DFT results

1. Zr2TaSe5Te (space group P1), neutral Se monovacancy (site 4 of 5), pure-element reservoirs, 36-atom supercell: r²SCAN+rVV10 (remark: doubtful: it includes the strain energy of another functional's geometry) E_form 3.1 eV
2. YSc2Al3N6 (space group P-3m1), neutral Sc-on-Y antisite defect, pure-element reservoirs, 48-atom supercell: SevenNet-0+D3(BJ) (machine-learned potential) E_form -1.2 eV
3. ordered HfSnS1.5Se2.5 (space group P3m1), neutral Hf monovacancy (next to 6 Se), pure-element reservoirs, 36-atom supercell: rVV10 (remark: doubtful: the cell isn't fully relaxed) E_form 6.7 eV
4. AsS (space group P212121), neutral S interstitial, 32-atom cell, As-rich: OFR2 (remark: doubtful: it includes the strain energy of another functional's geometry) E_form 0.0 eV